Simulation summary

K<sub>3</sub>PmHo<sub>2</sub>S<sub>6</sub> (C2/m, #12) was studied in HSE06 (remark: 4f levels left out), where its calculated band gap equals 3.19 eV.